Simulation summary

Formula	Symmetry	System	Theory	Remark	Result
α-cristobalite SiO2(101) with 4.9 single silanols per nm²	-	band of the rock of CH3 bonded to N (the 2nd highest in wavenumber of 3 such; 3 modes per cell) at the reacting site after the step Ge-O-H* + Hf(NMe2)4 → Ge-O-Hf(NMe2)3* + HNMe2 (earlier: GeCl4 binds at O-H and loses Cl as HCl, then H2O replaces the grafted group's Cl with OH, releasing HCl (three times)), 1.6 nm² cell	r2SCAN+rVV10	such values missed their lab check in r2SCAN+rVV10; the product may have lower forms	ω_harm (lowest mode of the band) 1148 1/cm; harmonic frequency ω of the band's highest-frequency mode 1157 1/cm
decomposition of SiH₃Cl* to SiH₂Cl* + H* over silicon-terminated tetragonal MoSi₂(112) with preadsorbed iodine (5.6 atoms/nm²)	-	1.24 nm² cell	optB88-vdW//rev-vdW-DF2	the same calculation in rev-vdW-DF2 missed its lab check on clean surfaces' barriers; the surface itself rearranges; the layer rearranges into a higher form than its reference, and a lower one may exist; the search may have missed a lower arrangement of the layer	barrier height from the adsorbed reactant to the transition state 1.26 eV; ETS relative to the gas-phase reactant 0.97 eV
amorphous multicomponent oxide with In, Ga and Zn cations in a mole ratio of 10:1:1	-	O atom (bonded to 3 In; 2.93 Å from the defect) at interstitial H (charge -1; as a hydroxyl; nearest metals In at 2.3 Å, Zn at 2.4 Å, In at 2.5 Å, In at 2.7 Å and In at 2.9 Å)	LAK on r2SCAN geometries	such values missed their lab check; a learned potential made the glass; it may ionize in a larger cell; metals trap two of the electrons, and in HSE06 such forms are almost never as stable as charge +1; includes a lasting rearrangement of the glass	oxygen-17 quadrupolar coupling C_Q 4.89 MHz
Ta₃N₅ (amorphous)	-	reaction Ta-N + H2 → Ta-H + H-N of one molecule with one Ta-N bond, at one 2.2 Å bond picked for a low transition state, with the attacked Ta bonded to 6 N, and the leaving N to 4 Ta at angles of 96°, 98° and 160° to the bond	r2SCAN+rVV10	a learned potential made the glass; the attacked bond doesn't fully break	calculated zone-centre energy gap of the cell at the reaction's saddle point 1.63 eV; calculated supercell band gap at Γ in the product state 1.69 eV
amorphous multicomponent oxide with In, Ga and Zn cations in a mole ratio of 2:3:1	-	O atom (bonded to 3 Ga at 1.88 to 1.96 Å), defect-free, quenched sample 6	HSE06 on r2SCAN geometries	such values missed their lab check; a learned potential made the glass	oxygen-17 quadrupolar coupling C_Q 6.27 MHz
hydroxylated hexagonal La₂O₃(0001) (10.0 OH/nm²)	-	surface O atom (bonded to 2 H and La; donating an H bond to O; 0.1 Å above the adsorbate-free surface's top heavy atom) beside intact adsorbed acetylacetone (enol), coverage 0.83 per nm²	r2SCAN+rVV10	one of several forms of this termination; the surface is metastable, as it has a lower form; at best metastable, as a reacted form is lower; a bond of the surface opens	shortest O-H bond distance 0.96 Å; maximum O–H bond length 1.03 Å; length of the O–La bond 2.77 Å; H-bond distance between its own H and the accepting O atom 1.57 Å
Al(CH3CH(CH2)CH3)2(iPr-amd) adsorbed on Al/Cu-terminated θ-CuAl2(101)	-	iPr-amd: N,N'-diisopropylacetamidinate	rev-vdW-DF2	-	adsorption-induced change in zero-point energy 0.02 eV; adsorbate net charge from Bader charge analysis -0.46 e; work function shift on adsorption at 1 adsorbate per 1.88 nm² -0.79 eV; largest harmonic frequency of the adsorbed species 3095 1/cm
germanium	Fd3̄m	ordered alloy with Sb substituting for 1 of 16 Ge atoms, neutral Ge15Sb cell of symmetry R3m, in tension along [111], other stresses relaxed	r²SCAN	-	ΔV/V0 at 1% tensile strain 0.4 %; ΔV/V0 at 2.5% tensile strain 1.3 %; ΔV/V0 at 5% tensile strain 2.9 %; ΔV/V0 at 7.5% tensile strain 4.7 %; ΔV/V0 at 10% tensile strain 6.5 %; ΔV/V0 at 12.5% tensile strain 8.5 %
dissociation of adsorbed NH into adsorbed H and N on NH-covered Mo(321) (precoverage 14.4 nm⁻²)	-	1.11 nm² cell	RPBE//rev-vdW-DF2	not checked against measurements; the layer rearranges into a higher form than its reference, and a lower one may exist; the search may have missed a lower arrangement of the layer	reaction energy at infinite separation of the adsorbed species -0.55 eV
Al(CH₃CH(CH₂)CH₃)2(CH₂CHCH₂) adsorbed at the Al termination of NiAl(100)	-	-	r2SCAN+rVV10//rev-vdW-DF2	the same calculation in rev-vdW-DF2 missed its lab check	adsorbate binding energy (negative = attractive) -3.25 eV; formation energy (reference species: Al(s), CH₄(g), H₂(g)) 6.19 eV
amorphous multicomponent oxide with In, Ga and Zn cations in a mole ratio of 1:3:6	-	O atom (bonded to 1 Ga and 2 Zn at 1.87 to 1.96 Å), defect-free, quenched sample 7	HSE06 on r2SCAN geometries	such values missed their lab check; a learned potential made the glass	oxygen-17 quadrupolar coupling C_Q 5.05 MHz
zircon (ZrSiO₄)	-	Hᵢ-Vac_O associate, charge 0, spin 1/2, about Cs symmetry, nucleus: Si with 1 H at 1.47 Å and 3 O at 1.61 to 1.62 Å, 3.2 Å from the atom with the most spin	r2SCAN on HSE06 geometries	this charge is never the stable one	∫(ρ↑ − ρ↓) dV over the atom's Voronoi cell 0.042 electrons
amorphous In-Ga-O with In:Ga = 1:2	-	O atom (bonded to 1 In and 3 Ga; 3.06 Å from the defect) at an O vacancy holding one H (charge +1; as H on metal; the missing O was bonded to 2 In and 1 Ga; nearest metals Ga at 1.7 Å, In at 2.1 Å, In at 2.3 Å, Ga at 3.4 Å and Ga at 3.5 Å)	LAK on r2SCAN geometries	such values missed their lab check; a learned potential made the glass	oxygen-17 quadrupolar coupling C_Q 2.80 MHz
ZB gallium(III) arsenide	-	Vac_Ga-Si_As associate, in its lowest form at each charge	r²SCAN	the pair may not be bound	Ω_rel for q = -3 with EF at the valence-band maximum -12.9 Å³; relaxation volume for q = -3, EF at the CBM -66.1 Å³; dE_f/dε_∥ ((001) biaxial strain, tension positive, charge state -3, EF = E_VBM) 67 meV/%; strain derivative of the defect formation energy for uniaxial stress along [110] (tensile strain positive), charge state -3, EF at the VBM, minimum over defect orientations 12 meV/%; max. dE_f/dε over orientations (uniaxial stress ∥ [110], tensile ε > 0, q = -3, EF = E_VBM) 53 meV/%
SiO₂ on (11̄00) 4H-SiC	-	Si atom (bonded to 4 C at 1.84 to 1.93 Å; 2.1 Å from the defect's centre; 1.1 Å into the 4H-SiC from the interface) at interstitial H (charge -1; 1.7 Å into the 4H-SiC from the interface) in a stack	r2SCAN ΔSCF on HSE06 geometries	atoms' shifts narrowly missed their lab check; one small model of the interface; the frozen core made Si's shifts 12% too large in test molecules	Si 2p core-level shift (CLS) referenced to the same atom in the defect-free cell -0.53 eV
Mg/Ti co-substituted wurtzite Al₀.₇₅Sc₀.₂₅N with cation-site fractions of 8.33% Mg and 8.33% Ti	-	stress-free, one quasi-random Al28Sc12Ti4Mg4N48 cell, uniform polarization reversal through the layered hexagonal structure	r²SCAN	not checked against measurements	switching barrier Eb 64.4 meV per formula unit; energy of the switched state referenced to the as-built state, dopants staying on the same sites 11.2 meV per formula unit; half of the polarisation reversal 2P_s along the c-axis 109.5 μC/cm²
ZnS (wurtzite)	-	stress-free, uniform polarization reversal through the layered hexagonal structure	r²SCAN	the same calculation in r2SCAN+rVV10 missed its lab check; real films switch at far lower fields	Ec,int from the path's maximum slope, forward direction 31.1 MV/cm; intrinsic coercive field for backward switching, from the steepest slope of the energy path 31.2 MV/cm
amorphous In-Zn-O with In:Zn = 5:1	-	In atom (bonded to 6 O; 3.45 Å from the defect) at interstitial H (charge +1; as a hydroxyl; nearest metals In at 2.6 Å, In at 2.6 Å, In at 2.6 Å, In at 2.8 Å and In at 3.4 Å)	r²SCAN	such values missed their lab check, which had only other elements; a learned potential made the glass	¹¹⁵In C_Q 164 MHz; electric field gradient asymmetry parameter 0.64
RhH(CO)₄(ads) → Rh(CO)₄(ads) + H(ads) on Rh(111) at a CO precoverage of 6.0 nm⁻²	-	1.01 nm² cell	RPBE//rev-vdW-DF2	this method puts whole depositions too far uphill; a ligand is bound by another atom than usual; an adsorbed state may be short-lived; it may split as it lands; the layer rearranges into a higher form than its reference, and a lower one may exist	reaction energy at infinite separation of the adsorbed species -0.68 eV
bare wurtzite ZnO(101̄0)	-	ordered monolayer of the thiol C12H23F3S (R-SH → RS* + H*, R = 12,12,12-trifluorododecyl, H* on a surface anion)	BEEF-vdW on rev-vdW-DF2 geometries	not checked against measurements; a small difference, which magnifies errors	differential reaction energy per molecule from 2.39 to 2.98 molecules/nm² (negative = favorable) -2.4 eV; differential reaction energy per molecule from 2.98 to 3.98 molecules/nm² (negative = favorable) -2.0 eV
wurtzite ZnO with Cd on 8.33% of the cation sites	-	(0001) film at -2% biaxial strain, one quasi-random Zn44Cd4O48 cell, lowest unconstrained path found for polarization reversal in 48 formula units	r²SCAN	not checked against measurements	switching barrier Eb 65.9 meV per formula unit
monoclinic hafnium dioxide	P2₁/c	point defect Cuᵢ, charge +1, no free-carrier scattering, 1e20 defects/cm³, 300 K, relaxation-time approximation	PBEsol (partly with r2SCAN force constants) + T-matrix and Boltzmann transport	the same calculation in r2SCAN missed its lab check on dopants that give free carriers; the defect's scattering is probably a little low; the host's anharmonic force constants fit less well than usual	frequency below which phonons contribute 50% of κL 2.3 THz; phonon MFP Λ at κ_cum/κL = 50% 37 nm
polar orthorhombic (Pca21) ZrO₂ with N on 3.12% of the anion sites and H on 3.12% of the anion sites	-	stress-free, Zr32O60N2H2 cell, uniform polarization reversal with the polar and spacer layers swapping roles	PBEsol	the same calculation in r2SCAN+rVV10 missed its lab check; real films switch at far lower fields	Ec,int from the path's maximum slope, forward direction 9.7 MV/cm; intrinsic coercive field for backward switching, from the steepest slope of the energy path 4.5 MV/cm
SnO2 (P42/mnm) with I on 2.08% of the O sites (1.1×10²¹ cm⁻³)	-	periodic array of neutral dopants, at the undoped r2SCAN lattice, site symmetry m, no spin-orbit coupling	LAK on r2SCAN geometries	the same calculation in HSE06 missed its lab check; another form is close in energy, and other methods may prefer it; the Fermi level is uncertain	Fermi energy measured from the top of the valence band 3.625 eV; increase in the optical gap ΔEg,opt 1.623 eV